Calculated properties

α-cristobalite SiO2(101) with 4.9 single silanols per nm², O atom (in C13H17HfO; bonded to C and Hf; accepting 2 H bonds from O) of the adsorbed product of the step O-H* + Hf(MeCp)2Me(OMe) → O-Hf(MeCp)2(OMe)* + CH4, coverage 0.61 per nm² by PBEsol ΔSCF on r2SCAN+rVV10 geometries (remark: its lab check passed, but had no case like this; the product may have lower forms) → O 1s core-level binding energy (CLBE, from the surface's pre-adsorption vacuum level, aligned to one measured peak) 537.24 eV, O 1s binding energy shift relative to the substrate peak -0.71 eV